{"formula": "Ba2Se3S", "sg": "Fmm2", "xc": "r2SCAN+rVV10", "crystallographic density D_x [g/cm^3]": 4.99, "cohesive energy [eV per atom]": 4.24}
{"formula": "Ti4NiH5", "sg": "Cmc2_1", "xc": "DFT-r2SCAN", "cell volume per atom [Å3/atom]": 9.0}
{"formula": "HfZr2N3", "sg": "R-3m", "xc": "DFT-PBEsol", "300 K nanowire resistivity for a square cross section 8 nm on a side [micro-ohm cm]": 20.4}
{"formula": "Y3Al4SbSe12", "sg": "Pm", "xc": "r2SCAN+rVV10", "crystallographic density D_x [g/cm^3]": 4.33, "energy above the convex hull of competing phases [meV atom⁻¹]": 33, "cohesive energy [eV per atom]": 4.48}
{"formula": "SrCaTi2O6", "sg": "Ama2", "case": "treated as non-magnetic", "xc": "r2SCAN+rVV10", "ΔE_f [eV per atom]": -3.50}
{"formula": "SrSiH6", "sg": "R-3m", "case": "temperature: 300, doping: 19", "xc": "scattering in proportion to the density of states in r2SCAN with spin-orbit coupling", "S (n_e = 10¹⁹ cm⁻³, T = 300 K, τ⁻¹ ∝ DOS) [uV/K]": -138, "Seebeck coefficient α at n_h = 10¹⁹ cm⁻³ and T = 300 K with relaxation time τ ∝ 1/DOS [uV/K]": 481}
{"formula": "K2CeF6", "sg": "P-62m", "xc": "DFT-r2SCAN", "ΔE_f [eV per atom]": -3.65}
{"formula": "Ba2RuH6", "sg": "Fm-3m", "xc": "r2SCAN+rVV10", "orientation-averaged dn/dp [10⁻³ per GPa]": 11.28, "stress-optical constant C_max [per TPa]": 11.94, "largest longitudinal-mode acousto-optic figure of merit [10⁻¹⁵ s³/kg]": 9.49, "largest Brillouin scattering figure of merit n⁷p²/ρv [10⁻⁹ m² s/kg]": 158}